trigonal SnGe<sub>2</sub>Si<sub>5</sub> [P3m1, trigonal] | PET-OMat-S (machine-learned potential) | atomic volume 23 Å3/atom
rhombohedral Hf<sub>4</sub>C<sub>3</sub>N [R-3m, rhombohedral], +2.4% biaxial strain in the (11-20) plane | DFT-PBEsol | lattice parameter a 3.292 Å | c lattice constant 32.44 Å | density 12.73 g/cm3 | mean distance to the closest neighbouring atom 2.283 Å | distance from carbon to the closest atom in its first coordination shell 2.261 Å | d<sub>max</sub> from C to its first coordination shell 2.387 Å
monoclinic Zr<sub>2</sub>SnPtS<sub>8</sub> [C2/c, monoclinic] | DFT-PBEsol (remark: doubtful: it includes the strain energy of another functional's geometry) | energy relative to the C2/m ordering with 67% unlike pairs -7.121 meV per atom
tetragonal SnGeP<sub>2</sub> [I-42d, tetragonal] | PET-MAD-S 1.6 (machine-learned potential) | lowest q = 0 optical phonon frequency ν<sub>opt</sub> (minus sign if imaginary) 43.11 1/cm
trigonal Ga<sub>2</sub>AlPAs<sub>2</sub> [P3m1, trigonal], +1.2% uniaxial strain along [0001] | GFN1-xTB (tight binding) | atomic volume 23 Å3/atom
BC2As [Pmm2], -1% biaxial strain in the (100) plane | DFT (r2SCAN) | density of states within about 0.2 eV of the Fermi energy 0.007 states/eV per atom
hexagonal Re<sub>3</sub>Co<sub>3</sub>Pt<sub>2</sub> [P-6m2, hexagonal], +1.5% shear strain between [11-20] and [0001] | DFT-PBEsol | net spin moment 0.3 Bohr magnetons per atom
orthorhombic TiW [Cmmm, orthorhombic] | DFT-PBEsol | density of states within about 0.2 eV of the Fermi energy 1.347 states/eV per atom | average v<sub>F</sub> 4.189 10⁵ m/s
monoclinic ZnMnTe<sub>2</sub> [Cm, monoclinic] | DFT-PBEsol (remark: doubtful) | m<sub>e</sub>* 1.50 m0
trigonal PbHgSe<sub>2</sub> [P3m1, trigonal] | DFT (LDA) | E<sub>f</sub> -0.2 eV per atom
orthorhombic AlW<sub>6</sub> [Fmmm, orthorhombic] | PET-OMAD-S (machine-learned potential) (remark: without LO-TO splitting) | ω<sub>max</sub>(Γ) 344 1/cm
hexagonal ScInO<sub>3</sub> [P6<sub>3</sub>/mmc, hexagonal] | DFT (LDA) | calculated min. direct gap 2.456 eV